{"formula": "monoclinic La2YTl3Se6", "sg": "C2/m", "xc": "r²SCAN", "hole effective mass (harmonic mean over directions) [mₑ]": 0.332, "max. Γ phonon freq. (computed cell) [1/cm]": 168.9, "formation energy referenced to the R-3m phases of LaTlSe2 and YTlSe2 [meV/atom]": 4.623}
{"formula": "cubic MgTaRh2", "sg": "Fm-3m", "xc": "GGA-PBEsol", "remark": "without LO-TO splitting", "ω_max(Γ) [1/cm]": 316}